We ran rev-vdW-DF2 on the band of the antisymmetric C-H stretch of CH3 bonded to Si (6 modes per cell) at the reacting site before the step O-SiMe3* + [AlMe2(OiPr)]2 → O-Al2Me3(OiPr)2* + SiMe4 (earlier: SiMe3(NMe2) binds at O-H and loses NMe2 as HNMe2) on hydroxylated (101) face of α-cristobalite SiO2 with 4.9 OH nm⁻² present as single silanols (cell area 1.6 nm²) and found that its average length of the bonds undergoing the stretching vibration is 1.103 Å.
We ran r2SCAN+rVV10 on the band of the C-H stretch of CH3 bonded to C (the lower in wavenumber of 2 such; one mode per cell) at the reacting site after the step ZnEt2 → ZnEt* + Et* on Ru(0001) with hcp-site O at one-quarter-monolayer coverage in a (2×2) arrangement (cell area 1.0 nm²) (remark: the product may have lower forms) and found that its average length of the bonds undergoing the stretching vibration is 1.128 Å and its Cartesian force constant of the bonded pair projected onto the bond axis is 21.2 eV/Å².
We ran PBEsol on the band of the O-H stretch of OH bonded to Ga and Ti (one mode per cell) at the reacting site after the step O-H* + TiCl4 → O-TiCl3* + HCl on a-InGaZnO4 (6.9 OH/nm²) (cell area 1.2 nm²) (remark: one small patch, and a learned potential made the glass; the product may have lower forms) and found that its average length of the bonds undergoing the stretching vibration is 0.979 Å.
When the band of the symmetric Ir-Si stretch of SiH2 bonded to three Ir (mixed with the rock of SiH2 bonded to three Ir; bend of IrH bonded to 9 Ir and Si; one mode per cell) at the reacting site before the step SiH3* → SiH2* + H* (earlier: SiH4 dissociates at its bond to H) on bare Ir(111) (1.0 nm² cell) is calculated with r2SCAN+rVV10 (remark: one H had left the Si atom beforehand, which the equation doesn't show), the average length of the bonds undergoing the stretching vibration is 2.335 Å, the Cartesian force constant of the bonded pair projected onto the bond axis is 9.1 eV/Å² and the fraction of the band's vibrational character from the assigned motion is 36 %.